RuPt3(104) slab in P4/nmm, #129, slab: large by RPBE → ΔE_ads(H2O) at the RPBE level -0.30 eV, ΔE_ads(NH3) at the RPBE level -0.83 eV, DFT-RPBE adsorption energy of H2O relative to that of NH3 0.522 eV
Ag2SnTe3 in Imm2, #44 by r2SCAN+rVV10 → bulk elastic modulus 44 GPa
Mo3Zn3N in Fd-3m, #227 by r2SCANh → theoretical band-gap energy 0.00 eV
HgZnTe2 in P-4m2, #115 by GGA-PBEsol → rigidity modulus 18 GPa, E 48 GPa
Gd2Si2O7 in Pnma by HSE06 hybrid DFT → theoretical direct band gap 6.87 eV, theoretical energy gap including spin-orbit interaction 6.74 eV
MgAl30N32Po in P-43m, #215, NM calculation by r2SCAN meta-GGA → formation energy -1.45 eV per atom
Ti2Cr3Si in P6_3/mmc, #194 by r2SCAN meta-GGA → net magnetic moment μ 0.00 μB/atom
La3Al5O12 garnet by HSE06 hybrid DFT → theoretical band-gap energy 5.20 eV
ZrTi3N4(010) slab in Cmmm, #65 by r2SCAN+rVV10 → surface energy per unit area 1.79 J/m2
Y3BiSe2 in P-3m1 by r2SCAN meta-GGA → volume per atom 26.3 Å³ per atom
CaLaAuSi3 in Fmmm, #69 by r2SCAN meta-GGA → formation energy -0.80 eV per atom
Fe8Co2Si(112) slab in C2/m, #12 by BEEF-vdW, on RPBE's structures → ΔE_ads of H* (DFT, BEEF-vdW) -0.49 eV, ΔE_ads of Cl* (DFT, BEEF-vdW) -1.63 eV, BEEF-vdW adsorption energy difference (H minus Cl) 1.14 eV